Computed values

gas-phase ion-pair formation e⁻ + MoCl4(NMe2) → MoCl3(NMe2)⁺ + Cl⁻ + e⁻ by B2GP-PLYP-D3(BJ)//ωB97X-D3(BJ) (remark: not checked against measurements; spin-contaminated) => thermochemical onset at 0 K 6.26 eV
gas-phase dissociative ionization e⁻ + SiBr(OMe)2 → Si(OMe)2 + Br⁺ + 2 e⁻ by ωB97M-V//ωB97X-D3(BJ) (remark: not checked against measurements) => thermochemical onset at 0 K 13.55 eV
electron ionization of gaseous NiS with loss of a neutral sulfur atom to leave Ni⁺ + 2e⁻ by r2SCAN-D4//ωB97X-D3(BJ) (remark: not checked against measurements) => thermochemical onset at 0 K 12.18 eV
gas-phase ion-pair formation e⁻ + Mo(PMe3)2 → Mo(PMe3)⁻ + PMe3⁺ + e⁻ by PBE0-D3(BJ)//ωB97X-D3(BJ) (remark: not checked against measurements) => thermochemical onset at 0 K 8.42 eV
reaction Hf(SH)4(g) + e⁻ → Hf(SH)3(g) + SH⁻(g) by B2GP-PLYP-D3(BJ)//ωB97X-D3(BJ) (remark: not checked against measurements) => thermochemical onset at 0 K 2.04 eV
gas-phase electron-impact dissociative ionization SiF2BrI + e⁻ → F⁺ + SiFBrI + 2e⁻ by B2GP-PLYP-D3(BJ)//ωB97X-D3(BJ) (remark: not checked against measurements) => thermochemical onset at 0 K 23.82 eV
dissociative attachment process e + InClI → I⁻ + InCl in the gas phase by PBE0-D3(BJ)//ωB97X-D3(BJ) (remark: not checked against measurements) => thermochemical onset at 0 K -2.00 eV
gas-phase dissociative ionization e⁻ + Ir(C5Me5)(C2H4) → Ir(C2H4) + C5Me5⁺ + 2 e⁻ by B2GP-PLYP-D3(BJ)//ωB97X-D3(BJ) (remark: not checked against measurements) => thermochemical onset at 0 K 11.11 eV
gas-phase ion-pair formation e⁻ + CuCl(vtms) → CuCl⁻ + SiMe3(vinyl)⁺ + e⁻, vtms: vinyltrimethylsilane by PBE0-D3(BJ)//ωB97X-D3(BJ) (remark: not checked against measurements) => thermochemical onset at 0 K 9.39 eV
gas-phase dissociative ionization e⁻ + Mo(O)Me → MoMe⁺ + O + 2 e⁻ by ωB97M-V//ωB97X-D3(BJ) (remark: not checked against measurements; unsure, as CCSD(T) disagrees) => thermochemical onset at 0 K 13.13 eV
the gas-phase dissociative electron attachment e⁻ + TiCl3(NHMe) → TiCl3 + NHMe⁻ by r2SCAN-D4//ωB97X-D3(BJ) (remark: not checked against measurements) => thermochemical onset at 0 K 3.09 eV
electron-impact ion-pair formation from gas-phase MnO2Cl giving rearranged MnOCl⁺ and O⁻ by B2GP-PLYP-D3(BJ)//ωB97X-D3(BJ) (remark: not checked against measurements; a ground state's spin is unsure; spin-contaminated) => thermochemical onset at 0 K 12.49 eV
gas-phase dissociative electron attachment e⁻ + HiPr-fmd → (CH3)2CHNCHNH⁻ + iPr, parent molecule: N,N'-diisopropylformamidine by B2GP-PLYP-D3(BJ)//ωB97X-D3(BJ) (remark: not checked against measurements) => thermochemical onset at 0 K 1.48 eV
the gas-phase dissociative ionization e⁻ + SiCl3(OCH2CF3) → SiCl3⁺ + OCH2CF3 + 2 e⁻ by r2SCAN-D4//ωB97X-D3(BJ) (remark: not checked against measurements) => thermochemical onset at 0 K 12.64 eV
dissociative attachment process e + ZnHCl → H + ZnCl⁻ in the gas phase by CCSD(T)//ωB97X-D3(BJ) (remark: not checked against measurements) => thermochemical onset at 0 K 1.28 eV
the gas-phase dissociative electron attachment e⁻ + SnMe3(OCH2CF3) → SnMe3⁻ + OCH2CF3 by PBE0-D3(BJ)//ωB97X-D3(BJ) (remark: not checked against measurements) => thermochemical onset at 0 K 2.08 eV
gas-phase dissociative ionization e⁻ + HfMe(OMe) → HfMe⁺ + OCH3 + 2 e⁻ by CCSD(T)//ωB97X-D3(BJ) (remark: not checked against measurements) => thermochemical onset at 0 K 11.76 eV
gas-phase ion-pair formation e⁻ + Mo(NtBu)F → Mo(NtBu)⁺ + F⁻ + e⁻ by ωB97M-V//ωB97X-D3(BJ) (remark: not checked against measurements) => thermochemical onset at 0 K 8.85 eV
gas-phase dissociative electron attachment e⁻ + SiH3CH2SiH2Me → SiH3CH2SiH2⁻ + CH3, parent molecule: 1,3-disilabutane by ωB97M-V//ωB97X-D3(BJ) (remark: not checked against measurements) => thermochemical onset at 0 K 2.35 eV
formation of the SnH(CF3)⁺/H⁻ ion pair in electron collisions with free SnH2(CF3) molecules by B2GP-PLYP-D3(BJ)//ωB97X-D3(BJ) (remark: not checked against measurements) => thermochemical onset at 0 K 10.28 eV
the gas-phase dissociative ionization e⁻ + IrCp(CO)(PMe3) → IrCp(PMe3)⁺ + CO + 2 e⁻ by PBE0-D3(BJ)//ωB97X-D3(BJ) (remark: not checked against measurements) => thermochemical onset at 0 K 9.03 eV
gas-phase dissociative electron attachment e⁻ + Rh(hfac)(C2H4) → Rh(C2H4) + hfac⁻, hfac: hexafluoroacetylacetonato by ωB97M-V//ωB97X-D3(BJ) (remark: not checked against measurements) => thermochemical onset at 0 K -0.31 eV
gas-phase ion-pair process e⁻ + C2F3I → CFI⁺ + CF2⁻ + e⁻, parent molecule: trifluoroiodoethylene by B2GP-PLYP-D3(BJ)//ωB97X-D3(BJ) (remark: not checked against measurements) => thermochemical onset at 0 K 12.78 eV
gas-phase dissociative ionization e⁻ + SbH2(vinyl) → SbH2⁺ + C2H3 + 2 e⁻ by CCSD(T)//ωB97X-D3(BJ) (remark: not checked against measurements) => thermochemical onset at 0 K 11.31 eV